First-principles data

## rutile MgF2, +1.5% (001) biaxial strain
HSE06@PBE results
theoretical bandgap energy: 9.00 eV
experimental value: unstrained MgF2 (P42/mnm): band gap = 12.2 eV

## Fe5Pt3Ni2 [P4/mmm], +1.5% uniaxial strain along [100], other dimensions held
PBEsol results
theoretical bandgap energy: 0.00 eV

## Chevrel-phase Mo6SnS8, [0001] axis strained uniaxially by -0.8%
GFN1-xTB (tight binding) results
theoretical bandgap energy: 0.00 eV
experimental value: unstrained Mo6SnS8 (Chevrel phase, rhombohedral, R-3): band gap = 0 eV (a metal, no gap)

## NaLi2Bi3S6 [C2/m]
PBE results
theoretical bandgap energy: 1.45 eV

## Ga4TeSeS2 [P3m1], -1.6% (0001) biaxial strain
r2SCAN+rVV10 results
theoretical bandgap energy: 0.57 eV

## W2V2S3Se5 [P3m1], on the lattice of W2Mo2S3Se5
PBE+D3(BJ) results
theoretical bandgap energy: 0.00 eV

## InGaTe2, sheet
PBE+D3(BJ) results
theoretical bandgap energy: 1.44 eV

## Ga4P3N [Amm2]
SCAN results
theoretical bandgap energy: 0.00 eV

## K2RbBiBr6 [Fm-3m]
PBEsol results
theoretical bandgap energy: 3.33 eV

## GeSiS4 [I-4], +1.5% uniaxial strain along [001]
mBJ results
theoretical bandgap energy: 3.15 eV

## Ge2Si3 [C2/m], +2% biaxial strain parallel to (001), zero out-of-plane strain
PBEsol results
theoretical bandgap energy: 0.33 eV

## Ru5NiGe3Si3 [Imm2], [010] axis strained uniaxially by +1.6%
PBEsol results
theoretical bandgap energy: 0.00 eV

## SrPbHf2O6 [P4/mmm]
PBEsol results
theoretical bandgap energy: 3.21 eV

## K2NaAsCl6 [Fm-3m]
HSE06@PBE results
theoretical bandgap energy: 4.03 eV

## Na2Zn3Te4 [P-43m]
HSE06@PBE results
theoretical bandgap energy: 1.90 eV

## zinc-blende ZnS [F-43m]
PBE+D3(BJ) results
theoretical bandgap energy: 2.01 eV
experimental value: band gap = 3.68 eV (cubic, 298 K)